{"compound": "VWO4", "space_group": "I-4m2, No. 119", "method": "DFT (LDA)", "electronic density of states near the Fermi level (within about 0.2 eV) [states/eV per atom]": 0.355}
{"compound": "Si2N2O", "space_group": "Cmc21, No. 36", "system": "+2% biaxial strain parallel to (100), zero out-of-plane strain", "method": "DFT-PBEsol", "theoretical band gap [eV]": 4.64}
{"compound": "CO2", "space_group": "C2/c", "method": "DFT-PBE", "theoretical band gap [eV]": 6.89}
{"compound": "MnTe", "space_group": "P63/mmc", "system": "at 6 GPa", "method": "DFT-PBE", "magnetic moment [μ_B/atom]": 0.00}
{"compound": "FeNbSe4", "space_group": "P-6m2, No. 187", "system": "ε_[11-20] = +1.5%, uniaxial", "method": "DFT-r2SCAN", "magnetic moment [μ_B/atom]": 0.33}
{"compound": "BeY3PS4", "space_group": "P-43m, No. 215", "system": "biaxially strained by -1.5% in the (001) plane", "method": "DFT-PBE", "E(ε) − E(0) [meV atom⁻¹]": 3.403, "mean in-plane stress (negative in compression) [GPa]": -1.525}
{"compound": "Ir2Au2Ga3Si3", "space_group": "Pm, No. 6", "method": "DFT (LDA)", "ΔHf [eV atom⁻¹]": -0.26}
{"compound": "Cd2ZnTe3", "space_group": "Imm2, No. 44", "method": "DFT-PBEsol", "Voigt–Reuss–Hill shear modulus [GPa]": 16.62, "E_VRH [GPa]": 44.31, "νH": 0.333, "vL (polycrystal) [km/s]": 3.378, "transverse acoustic velocity vT in polycrystalline form [km/s]": 1.689}